Computed values

[TASK] ErSeO3Cl(010) surface (space group Pnma, No. 62), film 3.5 angstroms in thickness: highest spin moment of any atom = 2.853 μB
[r2SCAN meta-GGA] PtIn5 (space group I4/mcm, No. 140), neutral V_Pt, Pt-rich environment, 24 atoms per supercell (remark: doubtful): E_form = 1.98 eV
[HSE06 hybrid DFT] In2GaAlP4 (space group Pc), neutral P vacancy (next to 1 Al, 2 Ga and 1 In), 32-atom cell, from the pure elements (remark: doubtful: it includes the strain energy of another functional's geometry): E_form = 3.58 eV
[DFT-LDA] Fe4CoPt (space group P2/m, No. 10): calculated bandgap = 0.00 eV
[HSE06 hybrid DFT] La2YNi2B2N3(100) surface (space group I4/mmm, No. 139), film 3.6 angstroms in thickness: calculated bandgap = 0.00 eV
[r2SCAN+SOC] Mo3Si4 (space group I4/mmm, No. 139), neutral V_Si (10-fold site), Mo-rich environment, 35 atoms per supercell: E_form = 2.00 eV
[rVV10] AlPSiS (space group P3m1, No. 156): min. optical phonon freq. at Γ (imag. as negative) = 96.32 cm^-1
[PET-OMAD-S (machine-learned potential)] MgYZn (space group P-62m, No. 189): V/N = 21.9 Å^3/atom
[TPSS] Cr3Ir (space group Pm-3n, No. 223), Ag_Ir, substitution level 1/8 (remark: doubtful: it includes the strain energy of another functional's geometry): substitution energy E_sub = 2.63 eV
[HSE06 hybrid DFT] Nb3Au2 (space group I4/mmm), Pb substituting for Au, 1 in 10: density of states within about 0.4 eV of the Fermi energy = 0.441 states/eV per atom
[DFT-LDA] Hf2CoCu3Al2 (space group P3m1, No. 156): density of states within about 0.4 eV of the Fermi energy = 0.523 states/eV per atom
[AM05] Mo4Pd5Pt3 (space group C2) (remark: doubtful: it includes the strain energy of another functional's geometry): enthalpy of formation = -0.25 eV per atom